Calculated properties

Task: estimate the ωB97M-V//ωB97X-D3(BJ) result for the gas-phase dissociative ionization e⁻ + C2F2 → CF⁺ + CF + 2 e⁻ (parent molecule: difluoroacetylene).
Answer: thermochemical threshold energy at 0 K 13.97 eV

Task: estimate the HSE06 (partly with r2SCAN force constants) + T-matrix and Boltzmann transport result for Nb on C's site in C (Fd-3m) (charge +1, Nb relaxed off the site, no free-carrier scattering, 1e20 defects/cm³) (remark: the same calculation in r2SCAN missed its lab check on dopants that give free carriers; from a small supercell, whose images affect the defect strongly).
Answer: lattice thermal conductivity at 300 K (free paths limited by boundaries to 20 nm) 58.9 W/(m K), lattice thermal conductivity at 300 K (free paths limited by boundaries to 100 nm) 143 W/(m K) and lattice thermal conductivity at 300 K (free paths limited by boundaries to 1000 nm) 246 W/(m K)

Task: estimate the r2SCAN result for an O atom (bonded to 2 In and 1 Ga at 1.81 to 2.09 Å) in amorphous In-Ga-Zn oxide (In:Ga:Zn = 2:1:1) (defect-free, quenched sample 5) (remark: such values missed their lab check; a learned potential made the glass).
Answer: quadrupole coupling C_Q of ¹⁷O 4.37 MHz and field-gradient asymmetry η 0.34

Task: estimate the ωB97M-V//ωB97X-D3(BJ) result for ligand exchange between MoCl5 and SiH3N(CH3)2 to give Mo(N(CH3)2)Cl4 and SiH3Cl in the gas phase (remark: not checked against measurements).
Answer: reaction enthalpy at 298 K -83.2 kJ/mol, Gibbs energy of reaction at 100 °C and 1 bar -81.5 kJ/mol, Gibbs energy of reaction at 200 °C and 1 bar -80.2 kJ/mol, Gibbs energy of reaction at 300 °C and 1 bar -78.9 kJ/mol and Gibbs energy of reaction at 400 °C and 1 bar -77.5 kJ/mol

Q: What does HSE06 on r2SCAN geometries give for a Zn atom (bonded to 4 O; 3.87 Å from the defect) at an O vacancy (charge +2; the missing O was bonded to 3 In and 1 Zn; nearest metals Zn at 1.7 Å, In at 2.6 Å, In at 2.7 Å, In at 2.8 Å and Zn at 3.2 Å) in amorphous In-Zn oxide (In:Zn = 1:3) (remark: such values missed their lab check; a learned potential made the glass; includes a lasting rearrangement of the glass)?
A: The quadrupole coupling C_Q of ⁶⁷Zn is 21.1 MHz.

Task: estimate the r2SCAN+rVV10//rev-vdW-DF2 result for 1,3-CHD/Mo(110) (chd: 1,3-cyclohexadiene) (remark: the same calculation in rev-vdW-DF2 missed its lab check).
Answer: adsorption energy (negative if bound) -3.04 eV and formation energy (against CH4(g) and H2(g)) 4.35 eV

Task: estimate the transition-state theory on optB88-vdW//r2SCAN+rVV10 result for the reaction O-H* + Ru(EtCp)2 → O-Ru(EtCp)* + EtCpH (Ru(EtCp)2 = bis(ethylcyclopentadienyl)ruthenium) at a full inhibitor layer of bis(dimethylamino)dimethylsilane (bound by SiMe2(NMe2)2 + H* → SiC4H12N* + C2H7N; 2.0 per nm²), less one molecule per cell, on amorphous TiO2 with 4.1×10¹⁴ OH/cm² (lateral cell area 1.46 nm², under 10 Pa of gas) (remark: not checked against measurements; from a constrained structure, not a true saddle; one patch of a glass that a learned potential made; with estimated vibrations).
Answer: log10 of the net rate per site in s⁻¹, ignoring competing reactions (150 °C) -11.5, log10 of the net rate per site in s⁻¹, ignoring competing reactions (250 °C) -8.8 and log10 of the net rate per site in s⁻¹, ignoring competing reactions (350 °C) -6.8

Q: What does rev-vdW-DF2 give for CHCC* → CCC* + H* on Ru(10-15) (remark: this method missed its lab check)?
A: The activation barrier from the adsorbed reactant is 1.21 eV.

Q: What does PBEsol ΔSCF on r2SCAN geometries give for a Ti atom (bonded to 1 O at 1.93 Å and 5 N at 2.06 to 2.26 Å; in the electrode's outer plane) in a stack of monoclinic HfO2(010) sandwiched between TiN(001) electrodes with an excess of 7.5 O atoms/nm² (remark: atoms' shifts narrowly missed their lab check; one small model of the interface)?
A: The core-level Ti 2p3/2 binding energy (from the Fermi level, calibrated to one measured line) is 456.26 eV, the core-level Ti 2p binding-energy shift (relative to the mean line inside the electrode) is 0.69 eV, the initial-state part of the Ti 2p shift (relative to the mean line inside the electrode) is 0.52 eV and the final-state (screening) part of the Ti 2p shift (relative to the mean line inside the electrode) is 0.17 eV.

Q: What does transition-state theory on ωB97M-V//r2SCAN+rVV10 give for pyridine adsorbed on methylated amorphous SiO2 (a model of SiOCH), with 2.8 Si-CH3 and 1.4 OH per nm² (1.45 nm² cell) (remark: not checked against measurements; one patch of a glass that a learned potential made; the slab may have a lower form)?
A: The Arrhenius activation energy of molecular desorption (250 °C) is 0.72 eV, the log10 of the rate constant of molecular desorption in s⁻¹ (150 °C) is 8.0, the log10 of the rate constant of molecular desorption in s⁻¹ (250 °C) is 9.6, the log10 of the rate constant of molecular desorption in s⁻¹ (350 °C) is 10.7 and the log10 of the rate constant of molecular desorption in s⁻¹ (450 °C) is 11.5.

Task: estimate the LAK on r2SCAN geometries result for an O atom (bonded to 3 In and 1 Zn at 2.09 to 2.23 Å) in a-InGaZnO (In:Ga:Zn = 3:1:1) (pristine, quenched model 4) (remark: such values missed their lab check; a learned potential made the glass).
Answer: quadrupole coupling C_Q of ¹⁷O 3.57 MHz

Q: What does HSE06 on r2SCAN geometries give for an O atom (bonded to 3 Ga; 2.80 Å from the defect) at an O vacancy (charge 0; the missing O was bonded to 2 In, 1 Ga and 1 Zn; nearest metals Ga at 1.4 Å, In at 2.0 Å, Zn at 2.5 Å, In at 2.7 Å and Zn at 3.2 Å) in amorphous InGaZnO4 (remark: such values missed their lab check; a learned potential made the glass)?
A: The quadrupole coupling C_Q of ¹⁷O is 5.28 MHz.

Task: estimate the RPBE on rescaled rev-vdW-DF2 geometries result for Ag substituting for one Ni atom at a depth of 3.8 Å in Si-terminated NiSi2(111) (remark: the same calculation in rev-vdW-DF2 missed its lab check on pure metals; metastable, as a structure with a displaced host atom lies lower).
Answer: substitution energy (Ag taken from solid Ag, Ni returned to ferromagnetic solid Ni) 3.33 eV

Q: What does harmonic transition-state theory on rev-vdW-DF2 give for the surface reaction NH3(ads) + O(ads) → NH2(ads) + OH(ads) on Rh(211) (remark: this method missed its lab check on barriers; a lower minimum lies just before the saddle)?
A: The log10 of the forward rate constant in s⁻¹ (200 °C, per site at unit coverages) is 4.7, the log10 of the forward rate constant in s⁻¹ (300 °C, per site at unit coverages) is 6.0 and the log10 of the forward rate constant in s⁻¹ (400 °C, per site at unit coverages) is 6.9.

Task: estimate the rev-vdW-DF2 result for the reaction W(C2H5)F2* → W(C2H5)F* + F* on W(110) (remark: this method missed its lab check).
Answer: activation barrier from the adsorbed reactant 0.34 eV

Task: estimate the LAK on r2SCAN geometries result for an O atom (bonded to 3 In and 1 Ga; 2.94 Å from the defect) at an O vacancy holding two H (charge +2; as one H on metal and a hydroxyl; the missing O was bonded to 2 In, 1 Ga and 1 Zn; nearest metals In at 1.6 Å, Ga at 2.4 Å, In at 2.5 Å, Zn at 2.8 Å and In at 3.7 Å) in a-InGaZnO (In:Ga:Zn = 4:1:1) (remark: such values missed their lab check; a learned potential made the glass).
Answer: quadrupole coupling C_Q of ¹⁷O 3.40 MHz

Task: estimate the scalar-relativistic ωB97M-V result for the isolated neutral K–As diatomic system (lowest state found, E(AB) − E(A) − E(B)) (remark: not checked against measurements).
Answer: interaction energy (1.1 Å apart) 74.80 eV, interaction energy (1.2 Å apart) 49.45 eV, interaction energy (1.3 Å apart) 32.81 eV, interaction energy (1.4 Å apart) 21.94 eV, interaction energy (1.5 Å apart) 14.83 eV and interaction energy (1.6 Å apart) 10.13 eV

Q: What does r2SCAN + Boltzmann transport with a constant mean free path give for hexagonal zirconium ruthenium phosphide (cell and coordinates from the r²SCAN meta-GGA) (remark: this method missed its lab check; so anisotropic that a polycrystal's value can lie far from the mean)?
A: The apparent carrier density from the size of the mean Hall coefficient at 295 K is 0.924 ×10²² cm⁻³ and the Hall mobility at 295 K per nm of mean free path is 4.34 cm²/(V s).

Task: estimate the r2SCAN + harmonic transition-state theory result for F migration by the interstitial mechanism in Ni3Si (Pm-3m) (under 1 bar each of HF and H2, as if the solution stayed dilute and no compound formed) (remark: not checked against measurements).
Answer: log10 of the permeability in atoms/(m s) (100 °C) -56.4, log10 of the permeability in atoms/(m s) (400 °C) -23.1 and log10 of the permeability in atoms/(m s) (800 °C) -7.6

Q: What does r2SCAN+rVV10 give for the reaction Si-CH3 + H2 → Si-H + CH4 of one molecule with one Si-CH3 bond in amorphous carbon-doped silicon oxide (SiCOH) with a methyl/Si molar ratio of unity (represented by Si22C22O33H66) (at one 1.86 Å bond picked for a low transition state, with the attacked Si bonded to 2 O and 2 C, and the leaving C to 3 H and 1 Si at angles of 110°, 111° and 112° to the bond, before the molecule comes) (remark: the glass is a bond-switching model)?
A: The Bader charge of the attacked Si is 3.04 e and the Bader charge of the leaving C is -0.75 e.

Q: What does r2SCAN on r2SCAN+rVV10 geometries give for a C atom (bonded to 3 H and Si; one of 3 alike) of gaseous hydroxytrimethylsilane (SiMe3(OH)) (isolated molecular species)?
A: The Bader charge of C (ground state) is -0.76 e, the Bader charge of C (with the core hole, counting its charge) is -1.40 e and the range of the initial-state C 1s shifts over the like atoms (highest less lowest) is 0.08 eV.

Task: estimate the r2SCAN-D4//ωB97X-D3(BJ) result for the vapor-phase elimination of atomic I from GeCl3I to give GeCl3 (remark: not checked against measurements).
Answer: bond dissociation energy at 0 K 2.43 eV

Q: What does HSE06 on r2SCAN+rVV10 geometries give for O-deficient orthorhombic Pca2_1 Hf0.5Zr0.5O2 with uncompensated vacancies on 1.56% of the O sites (no applied stress, one quasirandom Hf16Zr16O63 supercell, single-domain homogeneous reversal by way of the T phase (P4_2/nmc)) (remark: not checked against measurements)?
A: The switching barrier is 58.1 meV per formula unit.

Task: estimate the r2SCAN result for migration of the H interstitial in cubic boron monoarsenide (F-43m, no. 216) (path: the lowest for long-range travel, charge +1) (remark: not checked against measurements).
Answer: lowest principal value of the saddle's elastic dipole less the ground state's orientation average (positive if it expands the crystal) -5.0 eV, middle principal value of the saddle's elastic dipole less the ground state's orientation average (positive if it expands the crystal) -2.7 eV and highest principal value of the saddle's elastic dipole less the ground state's orientation average (positive if it expands the crystal) -1.8 eV